First-principles data

compound & space group & system & method & remark & result \\
\hline
baddeleyite (zirconium(IV) oxide) & - & ruthenium atom occupying a zirconium lattice site (RuZr), net spin 3 μB at charge +1 and 2 μB at charge 0 & DD-r2SCAN & the host also self-traps holes; such values missed their lab check & emission linewidth at 0 K for hole capture by the 0 charge state 0.51 eV \\
monoclinic hafnium(IV) oxide & - & selenium atom occupying an oxygen lattice site (SeO), on the O site with 4 Hf neighbours at a mean 2.20 Å, net spin 0 μB at charge +4 and 1 μB at charge +3, in a metastable form at charge +3 & HISS & it has rearranged away from the named sites; one charge is never the lowest (negative U); an unsure charge correction; such values missed their lab check & emission FWHM at 0 K for electron capture in charge state +4 0.60 eV \\
beta-Si3N4 & P63/m & O on N's site, on the N site with 3 Si neighbours at a mean 1.74 Å, net spin 1 μB at charge -2 and 0 μB at charge -3, in a metastable form at charge -2 & r2SCAN & it has rearranged away from the named sites; one charge is never the lowest (negative U); such values missed their lab check & emission FWHM at 0 K for electron capture in charge state -2 0.60 eV; emission linewidth at 0 K for hole capture by the -3 charge state 0.59 eV \\
4H-carborundum & - & complex of a vacant carbon site and a magnesium atom occupying a silicon lattice site (VC–MgSi), on the hexagonal site of C and the quasi-cubic site of Si, net spin 0 μB at charge 0 and 1 μB at charge -1 & DD-r2SCAN & such values missed their lab check & emission FWHM at 0 K for electron capture in charge state 0 0.36 eV; emission linewidth at 0 K for hole capture by the -1 charge state 0.39 eV \\
c-diindium trioxide & - & vacant indium site (VIn), on the In site with 6 O neighbours at a mean 2.19 Å, net spin 0 μB at charge -1 and 1 μB at charge -2, in a metastable form at charge -1 & r2SCAN & one charge is never the lowest (negative U); a lower electronic state was found; less sure for a partly filled level; such values missed their lab check & emission FWHM at 0 K for electron capture in charge state -1 0.31 eV \\
ordered Hf$_{0.5}$Zr$_{0.5}$O$_{2}$ & Pc & tungsten atom occupying a hafnium lattice site (WHf), net spin 1 μB at charge -3 and 0 μB at charge -4 & HISS & the host also self-traps holes; such values missed their lab check & emission linewidth at 0 K for hole capture by the -4 charge state 0.42 eV \\
elemental silicon-I & - & complex of interstitial carbon and substitutional gallium (C$_{i}$–Ga$_{Si}$), net spin 1 μB at charge 0 and 0 μB at charge -1, in a metastable form at charge -1 & r2SCAN & such values missed their lab check & emission linewidth at 0 K for hole capture by the -1 charge state 0.11 eV \\
indium gallium zinc oxide & P2/m & oxygen–indium divacancy (VO–VIn), with its cations ordered, on the In site with 6 O neighbours at a mean 2.19 Å and the O site with 3 In + 1 Zn neighbours at a mean 2.12 Å, net spin 1 μB at charge 0 and 0 μB at charge -1 & DD-r2SCAN & such values missed their lab check & emission FWHM at 0 K for electron capture in charge state 0 0.52 eV; emission linewidth at 0 K for hole capture by the -1 charge state 0.48 eV \\
wurtzite gallium mononitride & P6$_{3}$mc & nitrogen–gallium divacancy (VN–VGa), net spin 1 μB at charge -1 and 0 μB at charge -2 & HSE06 & such values missed their lab check & emission FWHM at 0 K for electron capture in charge state -1 0.43 eV \\
zinc-blende gallium monoarsenide & - & chromium atom occupying a gallium lattice site (CrGa), net spin 3 μB at charge 0 and 4 μB at charge -1 & HSE06 & such values missed their lab check & emission FWHM at 0 K for electron capture in charge state 0 0.10 eV; emission linewidth at 0 K for hole capture by the -1 charge state 0.11 eV \\
zinc-blende Si$_{0.5}$Ge$_{0.5}$ & - & platinum atom occupying a silicon lattice site (PtSi), an ordered alloy, net spin 1 μB at charge -1 and 0 μB at charge -2 & DD-r2SCAN & the same atoms are lower as another defect; the spin is unsure; such values missed their lab check & emission linewidth at 0 K for hole capture by the -2 charge state 0.10 eV \\
α-quartz SiO2 & P3221 & Hf on Si's site next to a vacancy of O, net spin 1 μB at charge +1 and 0 μB at charge 0 & HSE06 & one charge is never the lowest (negative U); such values missed their lab check & emission FWHM at 0 K for electron capture in charge state +1 0.70 eV; emission linewidth at 0 K for hole capture by the 0 charge state 0.66 eV \\
β-Ga2O3 & C2/m & Cr on Ga's site, on the Ga site with 4 O neighbours at a mean 1.84 Å, net spin 1 μB at charge +2 and 2 μB at charge +1, in a metastable form at charge +1 & r2SCAN & such values missed their lab check & emission FWHM at 0 K for electron capture in charge state +2 0.58 eV \\